* orthorhombic ZrHfSi2 [Pmc21], +2.4% shear strain between [001] and [010]: r²SCAN density of states N(E) averaged over approximately E_F ± 0.2 eV 0.230 states/eV per atom
* trigonal AuPd2AgSb2 [P3m1]: MS2 density of states N(E) averaged over approximately E_F ± 0.2 eV 0.425 states/eV per atom
* trigonal Nb2TiN3 [P-3m1]: GGA-PBE (remark: doubtful: the k-mesh, or the interpolation on it, may be too coarse) density of states N(E) averaged over approximately E_F ± 0.2 eV 0.467 states/eV per atom
* PtSnSSe3 [P3m1]: DFT-LDA (remark: doubtful) density of states N(E) averaged over approximately E_F ± 0.2 eV 0.102 states/eV per atom
* orthorhombic PdPtSi [Amm2]: DFT-LDA density of states N(E) averaged over approximately E_F ± 0.2 eV 0.213 states/eV per atom
* trigonal Bi2Ni [P31m], on the lattice of PtBi2: GGA-PBEsol (remark: doubtful) density of states N(E) averaged over approximately E_F ± 0.2 eV 0.545 states/eV per atom
* orthorhombic Pt2GeSi [Pmc21], +1.5% shear strain between [100] and [001]: PW91 density of states N(E) averaged over approximately E_F ± 0.2 eV 0.247 states/eV per atom
* rhombohedral AlCu2Ag [R-3m], at 16 GPa: r²SCAN density of states N(E) averaged over approximately E_F ± 0.2 eV 0.247 states/eV per atom
* CuO [P42/mmc], +1.2% biaxial strain in the (001) plane: GGA-PBE density of states N(E) averaged over approximately E_F ± 0.2 eV 0.542 states/eV per atom, mean Fermi speed 3.050 10⁵ m/s
* orthorhombic Al4CuIrRu2 [Pmmm], +0.75% biaxial strain in the (100) plane: GGA-PBE density of states N(E) averaged over approximately E_F ± 0.2 eV 0.283 states/eV per atom, E_strain 1.305 meV atom⁻¹, average in-plane stress (σ_xx + σ_yy)/2 (tensile > 0) 2.333 GPa
* tetragonal Ni4MnCo2Ru [P-4m2]: GGA-PBEsol density of states N(E) averaged over approximately E_F ± 0.2 eV 1.263 states/eV per atom, spin polarization near E_F 4.33 %, max. atomic spin moment m_s 3.105 Bohr magnetons
* Ta5C2N3 [R-3m]: GGA-PBE (remark: doubtful) density of states N(E) averaged over approximately E_F ± 0.2 eV 0.358 states/eV per atom